DFT results

Within r²SCAN+rVV10, the band of the rock of CH3 bonded to C (mixed with the rock of CH2 bonded to C and N; the highest in wavenumber of 4 such; one mode per cell) at the reacting site after the step Si-H* + Hf(NEtMe)4 → Si-Hf(NEtMe)3* + HNEtMe on Si(100)-(2×1):H with one H bonded to each Si of every dimer (cell area 1.2 nm²) (remark: the product may have lower forms) is found to have a share of the assigned vibration in the band of 22 %.
Within RPBE//r²SCAN+rVV10, the reaction Ni* + 2 Cl* + 2 Htfac(g) → Ni vacancy + Ni(tfac)2(g) + 2 HCl(g) (tfac = trifluoroacetylacetonate) at a top Ni atom (originally bonded to 5 Cl) on NiCl2(10-14) surface (1.44 nm² surface cell) (remark: r2SCAN+rVV10 missed its lab check on which materials etch; another spin state is close in energy) is found to have an energy change of the overall reaction per etched atom of 1.05 eV.
Within r²SCAN-D4//ωB97X-D3(BJ), the bimolecular gas-phase abstraction step CH3 + TiBr4 → CH3Br + TiBr3 (remark: the same calculation in ωB97M-V missed its lab check on transition metals' reaction enthalpies) is found to have an enthalpy of reaction at 298 K of 55.4 kJ mol⁻¹.
Within r²SCAN+rVV10, a freestanding Hf0.5Zr0.5O2 membrane with (-101) faces and 16 cation layers, derived from the monoclinic P21/c polymorph (Hf/Zr/Hf/Zr plane sequence, bare faces) (remark: not checked against measurements) is found to have a ⟨q_Bader⟩ of cations in cation layer 7 (surface layer = 1, average of both faces) of 2.66 e and a ⟨q_Bader⟩ of cations in cation layer 8 (surface layer = 1, average of both faces) of 2.66 e.